Calculated properties

ordered Sn₀.₅Si₀.₅O₂ (space group Pmn2₁), +0.75% isotropic strain within the (100) plane
functional: PET-MAD-S 1.6 (machine-learned potential)
V/N: 10.0 A^3/atom